formula & space group & system & theory & remark & result \\
\hline
germanium (Ge) & - & migration of the W interstitial, path: the lowest for long-range travel, charge 0 & r2SCAN & a change of spin could lower the barrier; a rival form or path lies close; this method missed its lab check & pressure derivative of the migration barrier, dE_m/dP 18.9 Å3; strain derivative of the migration barrier for biaxial strain in the (001) plane (tensile positive), minimum over orientations -114 meV/%; rate of change of the diffusion barrier with equibiaxial tensile strain in the (001) plane, highest value over orientations -103 meV/%; minimum strain derivative of the migration barrier over orientations, uniaxial stress along [110] (tensile strain positive) -82 meV/%; upper limit over orientations of the slope of hopping barrier versus tensile strain, uniaxial loading along [110] -30 meV/% \\
silicon (Si) & - & vacancy-assisted diffusion of substitutional N on Si sites, path: the lowest for long-range travel, charge 0 & HSE06 & the same calculation in r2SCAN missed its lab check & pressure derivative of the migration barrier, dE_m/dP 13.6 Å3; strain derivative of the migration barrier for biaxial strain in the (001) plane (tensile positive), minimum over orientations -150 meV/%; rate of change of the diffusion barrier with equibiaxial tensile strain in the (001) plane, highest value over orientations -80 meV/%; minimum strain derivative of the migration barrier over orientations, uniaxial stress along [110] (tensile strain positive) -209 meV/%; upper limit over orientations of the slope of hopping barrier versus tensile strain, uniaxial loading along [110] 131 meV/% \\
Pt & Fm-3m & Cu migration by the vacancy mechanism, path: the lowest for long-range travel, on Pt's site, paired with a vacancy of Pt & RPBE & a rival form or path lies close; the same calculation in PBEsol missed its lab check & pressure derivative of the migration barrier, dE_m/dP 2.4 Å3; strain derivative of the migration barrier for biaxial strain in the (111) plane (tensile positive), minimum over orientations -51 meV/%; rate of change of the diffusion barrier with equibiaxial tensile strain in the (111) plane, highest value over orientations -17 meV/%; minimum strain derivative of the migration barrier over orientations, uniaxial stress along [100] (tensile strain positive) -73 meV/%; upper limit over orientations of the slope of hopping barrier versus tensile strain, uniaxial loading along [100] 28 meV/% \\
ruthenium (Ru) & - & vacancy-assisted diffusion of substitutional Ni on Ru sites, path: the lowest for long-range travel & r2SCAN & a rival form or path lies close; the same calculation in PBEsol missed its lab check & pressure derivative of the migration barrier, dE_m/dP 2.1 Å3; dE_m/dε for in-plane biaxial strain, (001) plane (ε > 0 in tension) -42 meV/%; minimum strain derivative of the migration barrier over orientations, uniaxial stress along [100] (tensile strain positive) -41 meV/%; upper limit over orientations of the slope of hopping barrier versus tensile strain, uniaxial loading along [100] 33 meV/% \\
orthorhombic hafnium oxide (HfO$_{2}$) & Pca2$_{1}$, no. 29 & migration of the Zr interstitial, path: the lowest for long-range travel along one line, charge +4 & r2SCAN & depends on the cell's size; a rival form or path lies close; not checked against measurements & pressure derivative of the migration barrier, dE_m/dP -4.0 Å3; dE_m/dε for in-plane biaxial strain, (001) plane (ε > 0 in tension) 80 meV/%; slope of the hopping barrier versus tensile strain for uniaxial loading along [100] 29 meV/% \\
rock-salt zirconium nitride & Fm$\bar{3}$m, no. 225 & migration of the B interstitial, path: the lowest for long-range travel & RPBE & a rival form or path lies close; not checked against measurements & pressure derivative of the migration barrier, dE_m/dP -0.1 Å3; strain derivative of the migration barrier for biaxial strain in the (001) plane (tensile positive), minimum over orientations -59 meV/%; rate of change of the diffusion barrier with equibiaxial tensile strain in the (001) plane, highest value over orientations 128 meV/%; minimum strain derivative of the migration barrier over orientations, uniaxial stress along [100] (tensile strain positive) -102 meV/%; upper limit over orientations of the slope of hopping barrier versus tensile strain, uniaxial loading along [100] 53 meV/% \\
cubic carbon (C) & Fd$\bar{3}$m, no. 227 & migration of the H interstitial, path: the lowest for long-range travel, charge +1 & HSE06 & the same calculation in r2SCAN missed its lab check & pressure derivative of the migration barrier, dE_m/dP -0.7 Å3; dE_m/dε for in-plane biaxial strain, (001) plane (ε > 0 in tension) 37 meV/%; minimum strain derivative of the migration barrier over orientations, uniaxial stress along [110] (tensile strain positive) -3 meV/%; upper limit over orientations of the slope of hopping barrier versus tensile strain, uniaxial loading along [110] 39 meV/% \\
β-gallium oxide & C2/m, no. 12 & migration of the Ni interstitial, path: the lowest for long-range travel along one line, charge +2 & PBEsol & a rival form or path lies close; not checked against measurements & pressure derivative of the migration barrier, dE_m/dP -3.9 Å3 \\
molybdenum (Mo) & - & vacancy-assisted diffusion of substitutional Cu on Mo sites, path: the lowest for long-range travel & r2SCAN & the same calculation in PBEsol missed its lab check & pressure derivative of the migration barrier, dE_m/dP -0.4 Å3; strain derivative of the migration barrier for biaxial strain in the (110) plane (tensile positive), minimum over orientations -44 meV/%; rate of change of the diffusion barrier with equibiaxial tensile strain in the (110) plane, highest value over orientations 48 meV/%; minimum strain derivative of the migration barrier over orientations, uniaxial stress along [100] (tensile strain positive) -17 meV/%; upper limit over orientations of the slope of hopping barrier versus tensile strain, uniaxial loading along [100] 13 meV/% \\
monoclinic zirconia & P2$_{1}$/c, no. 14 & vacancy-assisted diffusion of substitutional N on O sites, path: the lowest for long-range travel within one plane, charge +1 & PBEsol & a rival form or path lies close; not checked against measurements & pressure derivative of the migration barrier, dE_m/dP -3.0 Å3; dE_m/dε for in-plane biaxial strain, (001) plane (ε > 0 in tension) -28 meV/%; slope of the hopping barrier versus tensile strain for uniaxial loading along [100] 0 meV/% \\
titanium nitride (TiN) & - & vacancy-assisted diffusion of substitutional F on N sites, path: the lowest for long-range travel & RPBE & a rival form or path lies close; not checked against measurements & pressure derivative of the migration barrier, dE_m/dP 5.5 Å3; strain derivative of the migration barrier for biaxial strain in the (001) plane (tensile positive), minimum over orientations -174 meV/%; rate of change of the diffusion barrier with equibiaxial tensile strain in the (001) plane, highest value over orientations -96 meV/%; minimum strain derivative of the migration barrier over orientations, uniaxial stress along [100] (tensile strain positive) -93 meV/%; upper limit over orientations of the slope of hopping barrier versus tensile strain, uniaxial loading along [100] -29 meV/% \\
gold (Au) & - & vacancy-assisted diffusion of substitutional Ru on Au sites, path: the lowest for long-range travel & r2SCAN & a rival form or path lies close; the same calculation in PBEsol missed its lab check & pressure derivative of the migration barrier, dE_m/dP 4.1 Å3; strain derivative of the migration barrier for biaxial strain in the (111) plane (tensile positive), minimum over orientations -23 meV/%; rate of change of the diffusion barrier with equibiaxial tensile strain in the (111) plane, highest value over orientations -19 meV/%; minimum strain derivative of the migration barrier over orientations, uniaxial stress along [100] (tensile strain positive) -62 meV/%; upper limit over orientations of the slope of hopping barrier versus tensile strain, uniaxial loading along [100] 27 meV/% \\
MgO & Fm-3m & N migration by the vacancy mechanism, path: the lowest for long-range travel, on O's site, paired with a vacancy of O, charge +1 & r2SCAN & a rival form or path lies close; not checked against measurements & pressure derivative of the migration barrier, dE_m/dP 3.4 Å3; strain derivative of the migration barrier for biaxial strain in the (001) plane (tensile positive), minimum over orientations -111 meV/%; rate of change of the diffusion barrier with equibiaxial tensile strain in the (001) plane, highest value over orientations -18 meV/%; minimum strain derivative of the migration barrier over orientations, uniaxial stress along [110] (tensile strain positive) -188 meV/%; upper limit over orientations of the slope of hopping barrier versus tensile strain, uniaxial loading along [110] 83 meV/% \\
gallium nitride (GaN) & - & migration of the B interstitial, path: the lowest for long-range travel within one plane, charge +1 & PBEsol & a rival form or path lies close; not checked against measurements & pressure derivative of the migration barrier, dE_m/dP -4.4 Å3; dE_m/dε for in-plane biaxial strain, (001) plane (ε > 0 in tension) 245 meV/%; minimum strain derivative of the migration barrier over orientations, uniaxial stress along [100] (tensile strain positive) 45 meV/%; upper limit over orientations of the slope of hopping barrier versus tensile strain, uniaxial loading along [100] 157 meV/% \\
HfZrO4 & Pc & Fe migration by the interstitial mechanism, an ordered alloy, path: the lowest for long-range travel along one line, charge 0 & r2SCAN & a rival form or path lies close; not checked against measurements & pressure derivative of the migration barrier, dE_m/dP 2.0 Å3 \\
Ag & Fm-3m & Ru migration by the vacancy mechanism, path: the lowest for long-range travel, on Ag's site, paired with a vacancy of Ag & PBEsol & a rival form or path lies close; this method missed its lab check & pressure derivative of the migration barrier, dE_m/dP 3.6 Å3; strain derivative of the migration barrier for biaxial strain in the (111) plane (tensile positive), minimum over orientations -32 meV/%; rate of change of the diffusion barrier with equibiaxial tensile strain in the (111) plane, highest value over orientations -27 meV/%; minimum strain derivative of the migration barrier over orientations, uniaxial stress along [100] (tensile strain positive) -78 meV/%; upper limit over orientations of the slope of hopping barrier versus tensile strain, uniaxial loading along [100] 33 meV/% \\
4H-silicon carbide & P6$_{3}$mc, no. 186 & vacancy-assisted diffusion of substitutional Ga on Si sites, path: the lowest for long-range travel within one plane, charge -1 & PBEsol & a rival form or path lies close; the pair may not be bound; not checked against measurements & pressure derivative of the migration barrier, dE_m/dP 10.2 Å3 \\
rhombohedral lanthanum aluminate & R$\bar{3}$c, no. 167 & migration of the F interstitial, path: the lowest for long-range travel, charge -1 & r2SCAN & rough, as the host's stress is far from linear; a rival form or path lies close; depends on the cell's size; not checked against measurements & pressure derivative of the migration barrier, dE_m/dP 5.7 Å3; dE_m/dε for in-plane biaxial strain, (001) plane (ε > 0 in tension) -398 meV/%; minimum strain derivative of the migration barrier over orientations, uniaxial stress along [100] (tensile strain positive) -204 meV/%; upper limit over orientations of the slope of hopping barrier versus tensile strain, uniaxial loading along [100] 68 meV/% \\
gallium phosphide (GaP) & - & migration of the Si interstitial, path: the lowest for long-range travel, charge 0 & r2SCAN & a rival form or path lies close; not checked against measurements & pressure derivative of the migration barrier, dE_m/dP -5.7 Å3; strain derivative of the migration barrier for biaxial strain in the (001) plane (tensile positive), minimum over orientations 19 meV/%; rate of change of the diffusion barrier with equibiaxial tensile strain in the (001) plane, highest value over orientations 71 meV/%; minimum strain derivative of the migration barrier over orientations, uniaxial stress along [110] (tensile strain positive) -5 meV/%; upper limit over orientations of the slope of hopping barrier versus tensile strain, uniaxial loading along [110] 53 meV/% \\
iridium (Ir) & - & vacancy-assisted diffusion of substitutional Cr on Ir sites, path: the lowest for long-range travel & RPBE & a rival form or path lies close; the same calculation in PBEsol missed its lab check & pressure derivative of the migration barrier, dE_m/dP 3.0 Å3; strain derivative of the migration barrier for biaxial strain in the (111) plane (tensile positive), minimum over orientations -146 meV/%; rate of change of the diffusion barrier with equibiaxial tensile strain in the (111) plane, highest value over orientations -73 meV/%; minimum strain derivative of the migration barrier over orientations, uniaxial stress along [100] (tensile strain positive) -131 meV/%; upper limit over orientations of the slope of hopping barrier versus tensile strain, uniaxial loading along [100] 24 meV/% \\
wurtzite beryllium oxide & P6$_{3}$mc, no. 186 & migration of the H interstitial, path: the lowest for long-range travel within one plane, charge +1 & PBEsol & a rival form or path lies close; not checked against measurements & pressure derivative of the migration barrier, dE_m/dP -1.6 Å3; dE_m/dε for in-plane biaxial strain, (001) plane (ε > 0 in tension) 30 meV/%; minimum strain derivative of the migration barrier over orientations, uniaxial stress along [100] (tensile strain positive) -8 meV/%; upper limit over orientations of the slope of hopping barrier versus tensile strain, uniaxial loading along [100] 50 meV/% \\
hcp cobalt & - & vacancy-assisted diffusion of substitutional Ta on Co sites, path: the lowest for long-range travel & PBEsol & a rival form or path lies close; the same calculation in RPBE missed its lab check & pressure derivative of the migration barrier, dE_m/dP 2.2 Å3; dE_m/dε for in-plane biaxial strain, (001) plane (ε > 0 in tension) -26 meV/%; minimum strain derivative of the migration barrier over orientations, uniaxial stress along [100] (tensile strain positive) -52 meV/%; upper limit over orientations of the slope of hopping barrier versus tensile strain, uniaxial loading along [100] 57 meV/% \\
bixbyite indium oxide & - & migration of the Ge interstitial, path: the lowest for long-range travel, charge +2 & HSE06 & a rival form or path lies close; not checked against measurements & pressure derivative of the migration barrier, dE_m/dP 3.4 Å3; strain derivative of the migration barrier for biaxial strain in the (001) plane (tensile positive), minimum over orientations -91 meV/%; rate of change of the diffusion barrier with equibiaxial tensile strain in the (001) plane, highest value over orientations 43 meV/%; minimum strain derivative of the migration barrier over orientations, uniaxial stress along [110] (tensile strain positive) -100 meV/%; upper limit over orientations of the slope of hopping barrier versus tensile strain, uniaxial loading along [110] 56 meV/% \\
beta-silicon nitride & - & migration of the O interstitial, path: the lowest for long-range travel along one line, charge -2 & HSE06 & a rival form or path lies close; not checked against measurements & pressure derivative of the migration barrier, dE_m/dP -2.1 Å3; dE_m/dε for in-plane biaxial strain, (001) plane (ε > 0 in tension) 100 meV/%; minimum strain derivative of the migration barrier over orientations, uniaxial stress along [100] (tensile strain positive) -16 meV/%; upper limit over orientations of the slope of hopping barrier versus tensile strain, uniaxial loading along [100] 56 meV/% \\